DFT results

crystal	case	method	remark	thermochemical threshold at 0 K [eV]
gas-phase dissociative ionization e⁻ + i-C4H10 → iPr + CH3⁺ + 2 e⁻	parent molecule: isobutane	CCSD(T)//ωB97X-D3(BJ)	-	13.51
electron-induced loss of a singly charged oxygen cation from gas-phase TaO(NH2)3 leaving neutral Ta(NH2)3 and 2 free electrons	-	CCSD(T)//ωB97X-D3(BJ)	not checked against measurements	21.88